Computed values

We ran r2SCAN+rVV10 on Co_4 cluster on the clean α-MoO$_3$(010) surface (minimum-energy piled-up or vertical arrangement) (remark: may include a change of the surface itself; an atom lies within the surface) and found that its minimum Co-Co interatomic distance in the cluster is 2.36 Å, its shortest distance to a surface O atom is 1.84 Å, its net atomic charge summed over the cluster, Bader method is 3.48 e, its total Hirshfeld spin moment of the cluster is 6.6 Bohr magnetons and its adhesion energy of the cluster to the support, without cluster relaxation energy (positive = attractive) is 9.14 eV.